Simulation summary

Task: estimate the DFT-r2SCAN result for inverse perovskite Sr<sub>3</sub>GeO (Pnma).
Answer: density 4.53 g/cc, energy above the convex hull of competing phases -17 meV per atom and cohesive energy per atom 4.02 eV/atom

Q: What does DFT-HSE06 give for ZrSe<sub>2</sub>S (P2<sub>1</sub>/m) (carriers: both)?
A: The min[E<sub>CB2</sub>(k) − E<sub>CB1</sub>(k)] for k near the CBM (HSE06) is 0.15 eV, the min[E<sub>CB2</sub>(k) − E<sub>CB1</sub>(k)] for k near the CBM (HSE06, up to 5 eV) is 0.15 eV, the m<sub>h</sub>* in the lightest direction (HSE06) is 0.68 m0, the HSE06-calculated hole mass m<sub>h</sub> along the highest-mass direction is 6.72 m0, the density of states effective mass of holes calculated with the HSE06 hybrid functional is 3.90 m0 and the assured hole density-of-states effective mass (HSE06) is 3.90 m0.

Task: estimate the DFT-r2SCAN result for cesium lithium bismuth oxide (Cs<sub>2</sub>LiBiO<sub>3</sub>) (P2<sub>1</sub>3) (temperature: 300).
Answer: c-axis lattice thermal conductivity at room temperature from the Boltzmann transport equation with r2SCAN 0.81 W/mK

Q: What does DFT-r2SCAN give for Ag<sub>6</sub>TeO<sub>12</sub> (R-3)?
A: The density is 6.87 g/cc, the energy above the convex hull of competing phases is 194 meV per atom and the cohesive energy per atom is 2.96 eV/atom.

Q: What does DFT-r2SCAN give for terbium scandium boride (TbScB<sub>4</sub>) (P6/mmm)?
A: The room-temperature resistivity is 13.3 μΩ cm.

Task: estimate the r2SCAN+rVV10 result for the Ga<sub>3</sub>AsS<sub>3</sub>(10-10) surface (P6<sub>3</sub>mc).
Answer: surface energy γ 0.67 J m⁻²

Task: estimate the DFT-r2SCAN result for NaCs<sub>2</sub>As<sub>3</sub>O<sub>9</sub> (P2<sub>1</sub>3).
Answer: ion-clamped dielectric constant (r²SCAN) 2.51

Task: estimate the DFT-r2SCAN result for Mo<sub>2</sub>NH (I4<sub>1</sub>/amd).
Answer: net spin moment 0.00 μB per atom